## DyAl3C3 [P63/mmc], (10-10) surface
the study of adsorption in HSE06 (starting from r2SCAN's structures) results
remark: at this coverage
adsorption energy of H by HSE06: -0.57 eV

## hexagonal Al$_2$B$_6$Sc [P6/mmm]
r2SCAN results
volume: 8.9 Å³ per atom

## Mg3V2O8 [Cmce]
r2SCAN+rVV10 results
formation energy: -2.88 eV per atom

## NaP5 [Pnma]
the study of doping limits (r2SCAN+rVV10, against HSE06's band edges) results
n-type doping limit below the conduction-band bottom: 0.235 eV

## monoclinic HgNa$_4$O$_3$ [C2/c]
HSE06 results
volume: 16.1 Å³ per atom

## orthorhombic Bi$_2$OSr$_3$ [Cmcm]
HSE06 results
calculated band gap: 0.00 eV

## triclinic BiO$_{22}$RuSr$_4$V$_6$ [P1]
r2SCAN results
density: 4.67 g/cm³
energy above competing phases: 18 meV/atom
cohesive energy: 5.78 eV/atom

## Mn$_2$O$_4$Si olivine
r2SCAN, for its lowest face results
surface energy: 0.77 J/m²
ionisation energy of the face: 4.16 eV

## SrMg2Au [Cmcm]
r2SCAN results
density: 5.28 g/cm³
energy above competing phases: -10 meV/atom
cohesive energy: 2.66 eV/atom
states at Fermi level: 0.51 per eV per atom

## cubic N$_8$NbSc$_7$ [Fm$\bar{3}$m]
r2SCAN results
shear modulus: 178 GPa
Young's modulus: 425 GPa

## rhombohedral La$_2$O$_{12}$S$_3$ [R$\bar{3}$c]
r2SCAN results
formation energy: -2.30 eV per atom
experiment: La2O12S3 (C2/c): formation enthalpy -942 kcal/mol (298 K, recommended value)

## Cu2HgSnTeS3 [Cm], (110) surface
r2SCAN results
surface energy: 0.35 J/m²

## orthorhombic CdC$_2$N$_4$H$_8$S$_2$Br$_2$ (001) [Pnma]
r2SCAN+rVV10 results
surface energy: 0.23 J/m²

## tetragonal Be$_2$MoTa$_2$ (310) [P4/mbm]
r2SCAN results
surface energy: 3.16 J/m²

## orthorhombic CuTe
r2SCAN+rVV10 results
density: 6.99 g/cm³
cohesive energy: 3.39 eV/atom
states at Fermi level: 0.355 per eV per atom
experiment: density 7.09 g/cm³ (orthorhombic, 298 K), cohesive energy 578 kJ/mol (heats of formation)

## tetragonal CoSiTm [P4/nmm]
r2SCAN, with faces that a learned potential relaxed and DFT didn't results
formation energy of a 5 nm particle, from slabs that a learned potential relaxed and DFT didn't: -0.520 eV per atom

## tetragonal Br$_6$Cs$_3$Cu$_2$ [I4/mmm]
r2SCAN results
largest atomic moment: 0.17 μB
magnetisation: 0.00 T
size of the spin polarisation at Fermi level: 0.00 %
lead of parallel spins over the best other order: -5 meV per magnetic atom

## ThCr2Si2-type Co$_2$Si$_2$Sr (001), nonmagnetic calculation
r2SCAN results
work function: 1.73 eV

## CaWO4 [I41/a]
r2SCAN+rVV10 results
density: 6.24 g/cm³
energy above competing phases: -135 meV/atom
cohesive energy: 6.58 eV/atom
experiment: density 6.06 g/cm³ (phosphor)

## tetragonal AlN$_2$Ti (001) [P4/mmm]
the study of adsorption in the RPA (on RPBE's orbitals and structures) results
energy of CO on one atom less that at its best other site, in the RPA: -0.05 eV

## orthorhombic Cu$_{10}$MgSr [Pmmm]
r2SCAN results
bulk modulus: 105 GPa

## AgGe2As3 [Cc], (001) surface
r2SCAN results
surface energy: 0.52 J/m²

## monoclinic AsP$_3$Si$_2$Zn$_2$ [C2]
r2SCAN results
bulk modulus: 89 GPa

## rhombohedral Mo$_2$TaTi$_2$ (11$\bar{2}$0) [R$\bar{3}$m]
PET-MAD, on structures that it relaxed and DFT didn't results
remark: on (11−20), O next to Ta and Ti, H to Mo, Ta and Ti
energy of H2O's fragments side by side by a learned potential, which relaxed the structures: -3.37 eV